First-principles data

Calculations on the reactant complex of the gas-phase oxidative addition WCp2 + Si2H6 → W(SiH3)2Cp2 (2S+1 = 3) with ωB97X-D3(BJ) yield an entropy relative to the separated reactants at 298 K and 1 bar of -137.0 J/(mol K), a Hirshfeld group charge Q of the atoms originating from the first reactant of 0.04 e and a total spin population on the atoms of the first reactant of 1.96.

With ωB97X-D3(BJ), we obtain for an intermediate of the gas-phase ligand exchange Pt(CH3)3Cp + AlH3 → PtH(CH3)2Cp + AlH2(CH3) (spin multiplicity 1, containing both the breaking and the forming bonds) an entropy relative to the separated reactants at 298 K and 1 bar of -161.3 J/(mol K), a d(Pt–Al) of the additional bond between the reactants of 2.51 angstrom, a Mayer bond order of the additional Pt–Al bond between the two reactants of 0.41, a d(H–Al) of the additional bond between the reactants of 2.00 angstrom, a Mayer bond order of the additional H–Al bond between the two reactants of 0.15 and a Hirshfeld group charge Q of the atoms originating from the first reactant of 0.12 e.